Computed values

compound; symmetry; system; method; remark; result
hafnium oxide (HfO2); Pca21, no. 29; (Ti_{Hf} + Va_{O}) complex, charge +1, spin 1/2, on the O site with 4 Hf at a mean 2.18 Å, about C1 symmetry, nucleus: Ti with 6 O at 1.91 to 2.30 Å, part of the defect and with the most spin; PBEsol on HSE06 geometries; "not checked against measurements; the electron may be partly the host's own"; nuclear quadrupole coupling constant CQ of ⁴⁷Ti -9.99 MHz
MgO; Fm-3m; Ga on Mg's site next to Ti on Mg's site, charge -1, spin 1, about C2v symmetry, nucleus: Ti with 6 O at 2.16 to 2.28 Å, part of the defect and with the most spin; HSE06; not checked against measurements; "nuclear quadrupole coupling constant CQ of ⁴⁷Ti -42.7 MHz; EFG asymmetry parameter η 0.63"
rutile TiO2; P42/mnm; Ta on Ti's site, charge 0, spin 1/2, about C2v symmetry, nucleus: Ti with 6 O at 1.86 to 2.03 Å, 2.86 Å from the atom with the most spin, the higher in isotropic coupling's size of 2 such; HSE06; "not checked against measurements; the defect's images may have set the spin's place"; "nuclear quadrupole coupling constant CQ of ⁴⁷Ti 21.1 MHz; EFG asymmetry parameter η 0.01"
zircon-type hafnium silicate; -; (Ti_{Hf} + Va_{Si}) complex, charge -3, spin 1/2, about Cs symmetry, nucleus: Ti with 6 O at 1.75 to 2.39 Å, part of the defect, 3.73 Å from the atom with the most spin; PBEsol on HSE06 geometries; not checked against measurements; nuclear quadrupole coupling constant CQ of ⁴⁷Ti -25.2 MHz
tetragonal strontium titanate; -; Mn_{Ti}, charge -2, spin 5/2, about Ci symmetry, nucleus: Ti with 6 O at 1.81 to 2.03 Å, 3.88 Å from the atom with the most spin, mean of 4 alike; HSE06; "not checked against measurements; some of the distortion may be the host's own"; "nuclear quadrupole coupling constant CQ of ⁴⁷Ti -24.3 MHz; EFG asymmetry parameter η 0.24"
wurtzite aluminum nitride; P63mc, no. 186; (Ge_{Al} + Ti_{Al}) complex, charge -1, spin 1/2, about Cs symmetry, nucleus: Ti with 4 N at 1.88 to 2.20 Å and 1 Ge at 2.62 Å, part of the defect and with the most spin; HSE06; not checked against measurements; "nuclear quadrupole coupling constant CQ of ⁴⁷Ti -19.0 MHz; EFG asymmetry parameter η 0.20"
bixbyite In2O3; Ia-3; Ti on In's site next to Zn on In's site, charge +1, spin 1/2, on the In site with 6 O at a mean 2.19 Å and the In site with 6 O at a mean 2.19 Å, about C1 symmetry, nucleus: Ti with 6 O at 1.88 to 2.16 Å, part of the defect, 5.7 Å from the atom with the most spin; PBEsol on HSE06 geometries; "not checked against measurements; a lower, rearranged state exists"; nuclear quadrupole coupling constant CQ of ⁴⁷Ti -23.4 MHz
β-silicon nitride; P63/m, no. 176; (P_{Si} + Ti_{Si}) complex, charge -2, spin 1/2, about C1 symmetry, nucleus: Ti with 4 N at 1.93 to 1.99 Å, part of the defect and with the most spin; DD-PBE0 on HSE06 geometries; not checked against measurements; nuclear quadrupole coupling constant CQ of ⁴⁷Ti -60.4 MHz
beta-Ga2O3; C2/m; Ca on Ga's site next to Ti on Ga's site, charge +1, spin 1/2, on the Ga site with 6 O at a mean 2.00 Å and the Ga site with 6 O at a mean 2.00 Å, about C1 symmetry, nucleus: Ti with 6 O at 1.81 to 2.11 Å, part of the defect, 5.12 Å from the atom with the most spin; r2SCAN on HSE06 geometries; not checked against measurements; nuclear quadrupole coupling constant CQ of ⁴⁷Ti 12.7 MHz